Calculations on a nitrogen-on-oxygen substitution (NO) in TiO2 [P6222] (16.7% N-doped) with DFT (PBEsol) yield a total spin moment ms of the cell of 1 μ_B and a largest on-site spin moment of 0.554 μ_B.
Calculations on a neutral potassium vacancy (VK) in cubic perovskite MgKF3 (supercell size: 40 atoms) with PW91 (remark: doubtful) yield a total spin moment ms of the cell of 0.000 μ_B and a largest on-site spin moment of 0.000 μ_B.
With PBE+D3(BJ), we obtain for a chlorine-on-sulfur substitution (ClS) (site 2 of 4) in SnHfS4 [P3m1] (on 1 of 16 sublattice sites) (remark: doubtful) a total spin moment ms of the cell of 0.234 μ_B and a largest on-site spin moment of 0.017 μ_B.
With DFT (PBEsol), we obtain for a neutral silicon vacancy (VSi) (site 2 of 2) in GeSi3O8 [Cmmm] (supercell size: 24 atoms) (remark: doubtful: the moment doesn't fit the electron count, so bands are partly filled on this k-mesh) a total spin moment ms of the cell of 3.656 μ_B and a largest on-site spin moment of 0.324 μ_B.